Task: estimate the r2SCAN result for Ag2AlSbS4 (space group P1, No. 1).
Answer: maximum thickness-shear-mode (TSM) coupling coefficient k² 21.3 %, maximum effective transverse piezoelectric stress constant of a clamped thin film 0.84 C/m2 and largest energy harvesting figure of merit e_31,f²/ε 4.2 GPa